First-principles data

[PET-OMat-S (machine-learned potential)] SrCa [R-3m]: E_f = 0.03 eV/atom
[r2SCAN+rVV10] LiIr2Sn [#225]: E_f = -0.34 eV/atom
[MACE-MPA-0 (machine-learned potential)] Ga2AlAs3 [#8]: E_f = -0.40 eV/atom
[vdW-DF2] Ga4Sb3Bi [#9]: E_f = -0.12 eV/atom
[PBE+U] LiMn6Ag2F18 [P321]: E_f = -2.62 eV/atom
[DFT-PBE] MgZnAsF [P-6m2]: E_f = -1.25 eV/atom
[DFT (r2SCAN)] In6AlN2As5 [#8]: E_f = -0.24 eV/atom
[WC] InGaO3 [R32] (remark: doubtful: it includes the strain energy of another functional's geometry): E_f = -1.73 eV/atom
[DFT-PBEsol] LaYCu2Sb4 [#99]: E_f = -0.71 eV/atom
[SevenNet-0+D3(BJ) (machine-learned potential)] SnHf2SiO8 [#6]: E_f = -2.87 eV/atom
[rev-vdW-DF2] Sn2ZnF6 [#71]: E_f = -2.30 eV/atom
[DFT-PBEsol] ordered Ga0.5Sc0.5N [#156]: E_f = -1.12 eV/atom
[DFT-PBE] RuNb2N3 [#164]: E_f = -0.45 eV/atom
[DFT-PBEsol] ZnMn2O4 [#88] (remark: not the ground state): E_f = -1.63 eV/atom; vs lab value: ZnMn2O4 (hetaerolite, I41/amd): formation enthalpy -1337 kJ/mol (298.15 K)
[rVV10] SnCuO2 [#8]: E_f = -0.93 eV/atom
[rVV10] Ge2Ga2S5 [P-3m1]: E_f = -0.51 eV/atom